| compound | system | functional | remark | thermochemical threshold Eth(0 K) [eV] |
|---|---|---|---|---|
| gas-phase dissociative ionization e⁻ + Si2 → Si⁺ + Si + 2 e⁻ | parent molecule: disilicon | r²SCAN-D4//ωB97X-D3(BJ) | not checked against measurements | 11.64 |
| dissociative electron attachment to gas-phase Ru(O₂CH)₂ forming O₂CH⁻ and Ru(O₂CH) | - | CCSD(T)//ωB97X-D3(BJ) | not checked against measurements | 1.15 |